Computed values

LDA on r2SCAN+rVV10 geometries gives (001)-oriented polar orthorhombic Hf0.5Zr0.5O2 (space group Pca2_1) between short-circuited tungsten-terminated WN(0001) electrodes (8 cation layers thick, ordered alloy, NiAs-type WN strained to match the film, abrupt interfaces, single domain, polarization relative to cubic fluorite) (remark: the same calculation in r2SCAN+rVV10 missed its lab check; the electrode is strained by up to 7.2%; includes any change in the interface's bonding) a change in the electron barrier on polarization switching (pointing away from the electrode minus toward it) of 0.06 eV.